Simulation summary

r²SCAN+rVV10 with HSE06 band edges predicts that a cubic MgAg(100) contact to trigonal GeO₂(101̄1) (remark: this method failed a lab check: a barrier's change between two metals on one substrate) has an electron barrier of 0.23 eV and a hole barrier of 5.21 eV.